MACE-MPA-0+D3(BJ) (machine-learned potential) run on In4HfGeSi2O14 [Cm] finished: ΔH_f = -2.36 eV per atom
r²SCAN+D3(BJ) run on AlIn5Ga2Te3Se5 [Pm] finished: m_e* = 0.15 m0
PBE run on Cd2SSe (11-20) surface [R-3m], 7.8 Å thick layer finished: ionization potential (IP) = 5.07 eV
PET-OMAD-S (machine-learned potential) run on In3Al2GaP3As3 [Cm] finished: Θ_D (elastic) = 307.7 K
SevenNet-l3i5 (machine-learned potential) run on TiO2(B) [C2/m], (110) surface, 3.6 Å film finished: E_surf = 0.50 J m⁻² [experimental value: TiO2 (rutile, P42/mnm): mean surface energy 2.2 J/m² (surface enthalpy)]
PET-OMAD-S+D3(BJ) (machine-learned potential) run on NaBiCl4 [C2/m] finished: ΔH_f = -1.36 eV per atom
r2SCAN run on TaNbRu2 (110) surface [P4/mmm], 6.4 Å thick layer finished: E_surf = 2.56 J m⁻²
PBEsol run on RuNiCu3 (110) surface [I4mm], 5.3 Å thick layer finished: work function Φ = 4.92 eV
rev-vdW-DF2 run on Cd10SSe9 [P1], neutral Se vacancy (site 6 of 9), 40-atom cell, from the pure elements (remark: doubtful: it includes the strain energy of another functional's geometry) finished: E_f = 1.93 eV
r2SCAN run on Ga4AlP5 (100) surface [Imm2], 3.9 Å thick layer finished: ionization potential (IP) = 5.93 eV
MACE-MPA-0 (machine-learned potential) run on chalcopyrite CuAlSe2 (110) surface, 3.9 Å thick layer finished: E_surf = 0.34 J m⁻²
rigid-ion Morse (force field) run on SnGeO4 [Cmmm] finished: B_0 = 247 GPa